Calculated properties

According to r2SCAN meta-GGA, CoNi3S4 in P-43m has a heat of formation of -0.44 eV atom⁻¹.
According to HSE06+D3(BJ), C18H16N2O4 in P-1 (pressure: 3 GPa) (remark: doubtful) has a conduction-band effective mass of 2.50 m_e.
At the HSE06 hybrid DFT level, SnS2 in P21/c shows a theoretical direct gap Eg,dir of 2.875 eV. As measured, SnS2 (CdI2 type (C6), P-3m1) has a smallest direct gap of 2.88 eV (direct transition, optical absorption).
At the PET-OMAD-S (machine-learned potential) level, SrPbCr2O8 in I-4m2 (remark: without LO-TO splitting) shows a highest optical phonon frequency at Γ of 885 cm-1.
At the SevenNet-0 (machine-learned potential) level, Ir2Sn2SeS in Pc (+1.2% biaxial strain in the (010) plane) shows an average volume per atom of 20.2 Å³ per atom.
At the AM05 level, KTaO3 in Cmmm shows a reciprocal of the direction-averaged inverse hole effective mass of 2.027 m_e.
According to BEEF-vdW, Co4Pd4PtCu4 in I4/m has a N(E) within ~0.4 eV of EF of 0.975 states/eV per atom, a spin polarization near EF of -65.80 % and a largest local magnetic moment (spin contribution) of 1.846 μ_B.
At the PBEsol+DMFT level, PtNi7 in Cmmm ((001) biaxial strain, ε = +2.4%) shows a largest long-lived d-shell local moment in the paramagnetic state of 0.348 μ_B, a largest instantaneous d-shell magnetic moment of 1.048 μ_B and a quasiparticle mass renormalization of 2.192.